SSeSn, 2D form, uniaxial strain εyy = +1.5%, y in-plane and ⊥ shortest lattice vector | LDA | theoretical smallest valence-to-conduction band gap at the same k-point 0.821 eV
Mo3Se8W (Pmm2), (010) in-plane biaxial strain of +1.5% | GW (G0W0 from PBE) | theoretical smallest valence-to-conduction band gap at the same k-point 1.667 eV
Al2GaSb3 (P3m1), +1.2% [0001] uniaxial strain | LDA | theoretical smallest valence-to-conduction band gap at the same k-point 0.256 eV
C2PtRb2 (P-3m1), lattice parameters set to K2PtC2 values | HSE06@PBE | theoretical smallest valence-to-conduction band gap at the same k-point 2.025 eV